Pt2NiCu3 (space group P-3m1) was studied in EAM (force field), where its elastic constant C44 equals 40.83 GPa, its Poisson's ratio (Hill average) equals 0.369, its longitudinal speed of sound in a polycrystal equals 3.901 km/s, its transverse speed of sound in a polycrystal equals 1.775 km/s and its elastic Debye temperature equals 256.8 K.